Simulation summary

monoclinic hafnium dioxide (space group P2₁/c, No. 14), lanthanum–tantalum defect pair (La_Hf–Ta_Hf), charge +1, spin 1/2, about C1 symmetry, nucleus: O with 1 O at 2.09 Å and 4 Hf at 2.21 to 2.49 Å, 2.09 Å from the atom with the most spin by r2SCAN on HSE06 geometries (remark: in a test radical the isotropic part was over 25% off the all-electron value) → isotropic ¹⁷O HFCC -94.4 MHz, A_dip(¹⁷O) (A∥ = A_iso + 2A_dip) -72.0 MHz